Simulation summary

a-HfO₂/ML-WSe₂, O atom (bonded to 3 Hf at 2.06 to 2.14 Å; 6.4 Å into the amorphous HfO2 from the interface) in a stack
functional: HSE06 on HSE06+D3(BJ) geometries
remark: one small model of the interface
O IAO charge (ground state): -0.78 e